DFT results

Q: What does HSE06 give for a germanium-for-silicon substitution in Y6Si2SbTe3 [P-1, No. 2] (1 in 6)?
A: The D(E) averaged from about 0.4 eV below to about 0.4 eV above E_F is 0.202 states/eV per atom.

Q: What does r²SCAN give for a sulfur-for-iodine substitution (site 2 of 2) in ordered NaBr0.2I0.8 [I4/mmm, No. 139] (1 in 12)?
A: The calculated largest energy gap near the Fermi level is 3.466 eV and the calculated occupied-unoccupied gap is 0.773 eV.

Q: What does r²SCAN give for a film with its surfaces parallel to the (110) planes of V-Mo compound V2Mo (about 11 Å thick, with Nb for the outermost V)?
A: The D(E) averaged from about 0.2 eV below to about 0.2 eV above E_F is 0.788 states/eV per atom.

Task: estimate the r²SCAN result for the (311) surface of fluorite-type PtAl2 [Fm-3m] (7.1 Å film).
Answer: average nearest-neighbor distance ⟨d_NN⟩ 2.463 Å, film thickness (nucleus to nucleus) 5.967 Å and separation of the closest pair of atoms 2.434 Å